DFT results

Crystal & Symmetry & System & Functional & Result \\
\hline
VMg$_4$N$_4$ & #215 & alternating spin-up and spin-down (111) planes & PBEsol & mean atomic volume 12 Å³/atom \\
NbTiSr$_2$O$_6$ & #123 & - & LDA & DOS near E$_F$ (about ±0.2 eV) 0.186 states/eV per atom \\
simple cubic Sb & - & - & r²SCAN & Fermi velocity averaged over the Fermi surface 16.14 10⁵ m/s \\
Ti$_3$TaSi$_4$ & #6 & - & PBE & density 6.045 g/cm³; mean nearest-neighbour distance 2.492 Å; a 5.018 Å; cell length b 3.673 Å; c-axis length 6.512 Å; β (conventional cell) 90.10 ° \\
SnAl$_2$SrO$_6$ & #155 & pressurized to 12 GPa & WC & computed energy gap 0.8 eV \\
HfWN2 & P-6m2 & +1.5% biaxial strain in the (0001) plane & optB88-vdW & mean atomic volume 11 Å³/atom \\
CuIn2PS2 & I-4m2 & - & PBE & ΔH$_f$ -0.4 eV per atom \\
GaSn3 & Fm-3m & at 1.5 GPa & PBE & DOS near E$_F$ (about ±0.2 eV) 0.570 states/eV per atom \\
CoFe$_3$Te$_4$ & #115 & +3% equibiaxial strain in (001) & rev-vdW-DF2 & DOS near E$_F$ (about ±0.2 eV) 0.767 states/eV per atom; DOS spin polarization near E$_F$ 11.79 %; maximum site-projected spin moment 2.097 μB; total energy per atom referenced to zero strain 11.90 meV per atom; average in-plane normal stress (+ tensile, − compressive) 2.989 GPa \\
LiNb & #221 & - & LDA & ΔH$_f$ 0.7 eV per atom \\
Fe5Co4Ni & R-3m & +0.75% biaxial strain in the (0001) plane & PBEsol & ε$_{zz}$ (z normal to the (0001) plane) -0.423 % \\
ordered Mg$_{0.5}$Cd$_{0.5}$SnO$_3$ & #146 & - & PBEsol & density 6.433 g/cm³; mean nearest-neighbour distance 2.072 Å; a 5.398 Å; c-axis length 14.43 Å; mean distance between the magnesium site and the 6 closest atoms 2.140 Å \\